Crystal & Space group & Case & Theory & Remark & Result \\
\hline
Cl-covered Si(110) & - & reaction GeH4(g) + Cl* → H* + GeH3Cl(g) (exchange with a surface group; the two bonds swap partners) at a surface Si atom, 1.25 nm² cell & rev-vdW-DF2//r2SCAN+rVV10 & not checked against measurements; includes the strain of a crowded layer & forward reaction barrier from the adsorbed state 2.25 eV; saddle-point energy relative to the separated reactants 2.08 eV; activation energy of the reverse reaction starting from the adsorbed products 2.57 eV; E$_{a}$,overall incl. desorption (largest energy increase from any state to a later one) 2.25 eV \\
the aqueous cleavage of the Si-O bond of Si(OH)-O at a corner of the prism Si6O9, on the edge between its two triangles, whose other corners bear H (a cluster model of SiO2) by water & - & 3 further explicit waters, in pure water, associative path & PBE0-D3(BJ)/SMD//B3LYP-D4 & this method missed its lab check; in ωB97M-V/SMD it lies below a neighboring minimum, so is no barrier from that side & relative Gibbs energy of TS2 (2 H transfers, 25 °C, separated reactants = 0) 69.0 kJ mol⁻¹ \\
thermal ALD of Ru on Ru(10-15) from Ru(tmm)(CO)3, then N2H4 & - & doses: 10 Pa for 2 s then 100 Pa for 10 s, with 5 s purges, tmm: trimethylenemethane & a mean-field microkinetic model on RPBE//rev-vdW-DF2 (worse than guessing on published processes) & this model missed its lab check; every site acts as a step edge in the model; the precursor already loosens a ligand as it lands; the model has no sink for the precursor's carbon, so any that stays limits growth; no growth of Ru, with solid C favoured; that may be false, as this functional puts deposition too far uphill & net Ru loading per cycle at T = 200 °C 0.00 atoms/nm²; net Ru loading per cycle at T = 300 °C 0.00 atoms/nm² \\
monoclinic P21/c HfO$_{2}$ & - & polar-phase (011) in-plane lattice, ε$_{∥}$ = -3%, this phase in its lowest-energy epitaxial orientation & r2SCAN+rVV10 & - & average Z*$_{Born}$(Hf) 5.16 e; average Z*$_{Born}$(O) -2.58 e \\
Hf5NiSb3 & P63/mcm & r2SCAN structure & LAK & - & Sharvin conductance per unit area through the (0001) plane 0.577 ×10¹⁵ S/m²; Sharvin conductance per unit area through the (10$\bar{1}$0) plane 0.274 ×10¹⁵ S/m²; Sharvin conductance per unit area through the (11$\bar{2}$0) plane 0.275 ×10¹⁵ S/m²; Sharvin conductance per unit area through the (10$\bar{1}$1) plane 0.488 ×10¹⁵ S/m² \\
amorphous ternary oxide containing gallium and zinc in a mole ratio of 1 to 5 & - & Ga atom (bonded to 4 O; 4.00 Å from the defect) at an O vacancy holding one H (charge +1; as H on metal; the missing O was bonded to 1 Ga and 2 Zn; nearest metals Ga at 1.9 Å, Zn at 2.0 Å, Zn at 2.6 Å, Zn at 2.8 Å and Zn at 2.9 Å) & DFT (r2SCAN) & such values missed their lab check; a learned potential made the glass; includes a lasting rearrangement of the glass & ⁷¹Ga C_Q -19.2 MHz; quadrupole asymmetry parameter η 0.07 \\
amorphous SiO2 with 4.1 OH per nm² & - & etch step (*O)SiF3 + CH2F2(g) → *OCH2F + SiF4(g) (CH2F2 breaking the last Si-O back bond; once the site has reacted with 2 HF), at the Si that starts bonded to F at 1.56, F at 1.57, F at 1.57 and O at 1.60 Å, whose 1.60 Å bond breaks, 1.45 nm² cell & RPBE//r2SCAN+rVV10 & not checked against measurements; a better way to the gas may need less; one patch of a glass that a learned potential made; one site of one small amorphous model; the surface is metastable, as it has a lower form & desorption energy of the gas-phase product -0.34 eV \\
adsorbate-free Rh(111) & - & O atom (in MoO2; bonded to Mo, and to Rh of the surface) of the adsorbed product of the step MoO2Cl* → MoO2* + Cl* (earlier: MoO2Cl2 dissociates at its bond to Cl), θ = 1.01 nm⁻² & r2SCAN ΔSCF on r2SCAN+rVV10 geometries & not checked against measurements; the product may have lower forms & chemical shift of the oxygen 1s binding energy relative to oxygen bonded to molybdenum in MoO$_{2}$Cl$_{2}$ vapour, corrected by adding the work function of the adsorbate-free surface -3.87 eV; initial-state O 1s chemical shift referenced to Mo-bonded O in the free MoO$_{2}$Cl$_{2}$ molecule, after adding the surface's pre-adsorption work function -0.82 eV; final-state relaxation contribution to the O 1s chemical shift from oxygen bonded to molybdenum in the free MoO$_{2}$Cl$_{2}$ molecule, vacuum-referenced by adding the adsorbate-free surface's work function -3.05 eV \\
orthorhombic Hf0.5Zr0.5O2 between TiN(111) electrodes with 5.6 more O per nm² & - & Zr atom (bonded to 6 O at 2.00 to 2.58 Å and 1 Cl at 2.52 Å; bonded to the added Cl; 2.9 Å into the orthorhombic Hf0.5Zr0.5O2 from the electrode's outer plane that the polarization points away from) at Cl on O's site (1.6 Å into the orthorhombic Hf0.5Zr0.5O2 from the electrode's outer plane that the polarization points away from) in a stack & PBEsol ΔSCF on r2SCAN geometries & atoms' shifts narrowly missed their lab check; one small model of the interface; the oxide has a head-to-head domain wall; without the defect, a final state screened by an electron from the metal, up to 1 eV under the poorly screened one; a final state screened by an electron from the metal, up to 1 eV under the poorly screened one & Zr 3d BE shift vs. the same atom without the defect -0.21 eV; initial-state Zr 3d binding energy shift relative to the same atom in the defect-free structure 0.02 eV; ΔE$_{B}$^final(Zr 3d), screening term only, vs. the same atom without the defect -0.23 eV \\
excess Ga atom in non-crystalline AlN & - & q = +2, midgap Fermi level, mean over the most stable site in each supercell & r2SCAN+rVV10 on r2SCAN geometries & not checked against measurements; a learned potential made the glass; charge or spin leaves the guest in some cells & solution energy referenced to bulk Ga 2.24 eV; solution energy relative to an isolated Ga atom -0.79 eV \\
monoclinic P21/c HfO$_{2}$ with 12.5% cation-site Gd doping and 3.12% of O sites vacant for charge compensation & - & polar-phase (001) in-plane lattice, ε$_{∥}$ = 0%, this phase in its lowest-energy epitaxial orientation, single quasirandom Hf$_{28}$Gd$_{4}$O$_{62}$ supercell & DFT (LDA) & not checked against measurements & ⟨ε^S⟩, static relative permittivity 17.2; static relative permittivity perpendicular to the film plane, strain held fixed, long axis along the normal and twofold axis lying in the plane 15.0; average high-frequency dielectric constant ε$_{∞}$ 4.89; lowest principal static κ at fixed strain 14.8; ε$_{2}$^S (static, ε$_{1}$^S ≤ ε$_{2}$^S ≤ ε$_{3}$^S, principal values) 18.1; highest principal component of the static clamped-strain permittivity 18.9 \\
intermediate in the aqueous oxidation of the Si-H bond of SiH(GeH3)2-H (a cluster model of SiGe) by H2O2 & - & 3 further explicit waters, etchant at 1 mol/L, multistep oxidation; at this point: adduct & B3LYP-D4/C-PCM & - & distance between the central Si and the leaving H 1.544 angstrom; internuclear separation R(Si–O) of the new bond 2.059 angstrom; bond angle between the newly attached and departing groups 175 degrees \\
tetragonal (P42/nmc) Hf0.5Zr0.5O2 with N on 9.38% of the anion sites and compensating vacancies on 4.69% of the O sites & - & stress-free, one quasi-random Hf16Zr16O55N6 cell & r2SCAN+rVV10 & this method missed its lab check; a more distorted form of the stress-free polar phase is lower & relative energy with respect to the ferroelectric Pca2_1 phase -51.6 meV per formula unit \\
the gas-phase reaction ReCp(vtms)(CO)2 → ReCp(vtms)(CO) + CO & - & vtms: vinyltrimethylsilane & a collision-limit estimate on r2SCAN-D4//PBE0-D3(BJ) & not checked against measurements & common logarithm of an upper bound on the high-pressure-limit rate constant in s⁻¹ at 200 °C -9.4; common logarithm of an upper bound on the high-pressure-limit rate constant in s⁻¹ at 300 °C -4.7; common logarithm of an upper bound on the high-pressure-limit rate constant in s⁻¹ at 400 °C -1.4 \\
initially clean wurtzite ZnO (10$\bar{1}$0) with 1.5 O per nm² replaced by Cl at 2 Cl per O & - & A = 1.34 nm² per surface cell & HSE06//r2SCAN+rVV10 & - & E$_{HOMO}$ of the slab (vs. vacuum level) -7.31 eV; E$_{CBM}$ − E$_{vac}$ of the slab -4.71 eV \\
gaseous ZnMe(NEtMe) & - & - & PBE0-D3(BJ) & - & permanent dipole moment 0.24 D; E(HOMO) -5.55 eV; calculated ε$_{LUMO}$ − ε$_{HOMO}$ 5.24 eV; zero-point correction 380.4 kJ mol⁻¹; standard entropy S° at 298 K 405 J/(mol K); strongest infrared absorption peak, harmonic wavenumber 2950 cm^-1 \\